Simulation summary

Y3AlO6 [#8], biaxially strained by -2.4% in the (001) plane by PET-OMAD-S (machine-learned potential) → total energy per atom referenced to zero strain 10.68 meV/atom, mean in-plane stress (negative in compression) -5.258 GPa
RuCo4Ni2 [#8], biaxially strained by -1.6% in the (010) plane by DFT (PBEsol) (remark: doubtful) → total energy per atom referenced to zero strain 8.030 meV/atom
Ga2Al2SbAs3 [#42], +1.8% [001]/[010] shear strain by GFN1-xTB (tight binding) → total energy per atom referenced to zero strain 0.709 meV/atom, shear stress 0.554 GPa
tetragonal PbTiO3 [P4mm], -2% biaxial strain in the (001) plane by DFT (PBE) → total energy per atom referenced to zero strain 6.025 meV/atom, mean in-plane stress (negative in compression) -3.464 GPa
Sn5SiGe6 [#156], under biaxial strain of -3% in the (11-20) plane, other dimensions fixed by SevenNet-0+D3(BJ) (machine-learned potential) → total energy per atom referenced to zero strain 17.18 meV/atom, mean in-plane stress (negative in compression) -3.463 GPa
PtAu [P-6m2], +0.5% uniaxial strain along [0001] by EAM (force field) → total energy per atom referenced to zero strain 0.213 meV/atom, stress along the uniaxial loading direction (positive for tension) 0.846 GPa
GeSi3 [P3m1], +1% biaxial strain in the (10-10) plane by DFT (PBE) → total energy per atom referenced to zero strain 2.535 meV/atom, mean in-plane stress (negative in compression) 1.878 GPa
GaAlN2 [#123], -3% axial strain in the [001] direction by DFT (PBE) → total energy per atom referenced to zero strain 7.456 meV/atom, stress along the uniaxial loading direction (positive for tension) -8.937 GPa
LiBaBi [#189], +2% axial strain in the [0001] direction by PBE+D3(BJ) → total energy per atom referenced to zero strain 1.828 meV/atom, stress along the uniaxial loading direction (positive for tension) 0.932 GPa
Si3Ge2C3 [#35], biaxially strained by +0.75% in the (001) plane by GFN1-xTB (tight binding) → total energy per atom referenced to zero strain 1.082 meV/atom, mean in-plane stress (negative in compression) 1.623 GPa
Fe13Mn3 [#123], biaxially strained by +1.5% in the (001) plane by MEAM (force field) → total energy per atom referenced to zero strain 3.538 meV/atom, mean in-plane stress (negative in compression) 3.198 GPa
LaCuOSe [#129], biaxially strained by -2% in the (110) plane by DFT (PBE) → total energy per atom referenced to zero strain 6.378 meV/atom
CdHg2ZnTe4 [Pmm2], +2.4% uniaxial strain along [001], other dimensions held by MACE-MPA-0+D3(BJ) (machine-learned potential) → total energy per atom referenced to zero strain 3.033 meV/atom, stress along the uniaxial loading direction (positive for tension) 1.199 GPa
PbSn4Se5 [I4/mmm], +1.5% uniaxial strain along [100] by vdW-DF-C09 → total energy per atom referenced to zero strain 1.032 meV/atom, stress along the uniaxial loading direction (positive for tension) 0.769 GPa
InGaAl2O6 [#146], +1.5% axial strain in the [11-20] direction by MACE-MPA-0 (machine-learned potential) → total energy per atom referenced to zero strain 1.916 meV/atom, stress along the uniaxial loading direction (positive for tension) 4.092 GPa
Rb3Na2Br5 [#139], biaxially strained by +4.5% in the (001) plane by PET-MAD-S 1.6+D3(BJ) (machine-learned potential) → total energy per atom referenced to zero strain 16.01 meV/atom, mean in-plane stress (negative in compression) 1.422 GPa
B2 CuZr, biaxially strained by +1% in the (111) plane by PET-MAD-S 1.6 (machine-learned potential) → total energy per atom referenced to zero strain 1.494 meV/atom, mean in-plane stress (negative in compression) 1.413 GPa
Hf5CN4 [#166], biaxially strained by +1.5% in the (0001) plane by SevenNet-0 (machine-learned potential) → total energy per atom referenced to zero strain 5.935 meV/atom, mean in-plane stress (negative in compression) 5.284 GPa
zinc-blende GaAs [#216], biaxially strained by -0.75% in the (110) plane by PBEsol+D3(BJ) → total energy per atom referenced to zero strain 1.430 meV/atom, mean in-plane stress (negative in compression) -1.107 GPa
KNbH3 [Pm-3m], -1% biaxial strain in the (111) plane by PET-OMAD-S (machine-learned potential) → total energy per atom referenced to zero strain 0.446 meV/atom, mean in-plane stress (negative in compression) -0.618 GPa
W2S3Te [Imm2], +0.5% uniaxial strain along [100] by PET-OMat-S+D3(BJ) (machine-learned potential) → total energy per atom referenced to zero strain 0.262 meV/atom, stress along the uniaxial loading direction (positive for tension) 0.838 GPa
K2NaAlF6 [#225], under biaxial strain of +1.5% in the (111) plane, other dimensions fixed by PBE+D3 → total energy per atom referenced to zero strain 2.138 meV/atom, mean in-plane stress (negative in compression) 1.526 GPa
β-Ag2Te, biaxially strained by +1.5% in the (001) plane by SevenNet-l3i5 (machine-learned potential) → total energy per atom referenced to zero strain 1.922 meV/atom, mean in-plane stress (negative in compression) 0.844 GPa
CsCl-type MnPd, biaxially strained by +0.5% in the (001) plane by SevenNet-l3i5 (machine-learned potential) → total energy per atom referenced to zero strain 0.007 meV/atom, mean in-plane stress (negative in compression) 0.027 GPa
GaAlO3 [#8], under biaxial strain of -3% in the (010) plane, other dimensions fixed by MACE-MPA-0 (machine-learned potential) → total energy per atom referenced to zero strain 25.71 meV/atom, mean in-plane stress (negative in compression) -14.23 GPa
Y2GeSiO7 [#8], +1% axial strain in the [001] direction by MACE-MPA-0+D3(BJ) (machine-learned potential) → total energy per atom referenced to zero strain 0.448 meV/atom, stress along the uniaxial loading direction (positive for tension) 1.054 GPa
Ba2SrTi3O9 [#38], biaxially strained by -0.8% in the (001) plane by rigid-ion Morse (force field) (remark: doubtful) → total energy per atom referenced to zero strain 1.769 meV/atom, mean in-plane stress (negative in compression) -2.861 GPa
Zn3InAlO6 [#160], -2.4% axial strain in the [1-100] direction by DFT (PBEsol) → total energy per atom referenced to zero strain 3.174 meV/atom, stress along the uniaxial loading direction (positive for tension) -3.470 GPa
In2GaAlO6 [#146], biaxially strained by -1.5% in the (0001) plane by DFT (PBEsol) → total energy per atom referenced to zero strain 6.790 meV/atom, mean in-plane stress (negative in compression) -6.641 GPa
FeCoNi [#156], -3% axial strain in the [0001] direction by SevenNet-l3i5 (machine-learned potential) → total energy per atom referenced to zero strain 9.579 meV/atom, stress along the uniaxial loading direction (positive for tension) -8.456 GPa
Al2AsSb [#160], under biaxial strain of +1.5% in the (0001) plane, other dimensions fixed by PBE+D3 → total energy per atom referenced to zero strain 5.234 meV/atom, mean in-plane stress (negative in compression) 2.043 GPa
HfZrO4 [#59], biaxially strained by -0.8% in the (001) plane by DFT (LDA) → total energy per atom referenced to zero strain 2.939 meV/atom, mean in-plane stress (negative in compression) -5.179 GPa